Calculated properties

compound; symmetry; theory; remark; formation energy referenced to the Fm-3m phases of SnSe and SnS [meV atom⁻¹]
ordered SnSe0.25S0.75; Pm-3m, cubic; PET-OMat-S (machine-learned potential); doubtful: the cell and its end members may not have kept one structure; 10.93
Sn2SeS; P4/mmm; HSE06; doubtful: it includes the strain energy of another functional's geometry; 14.28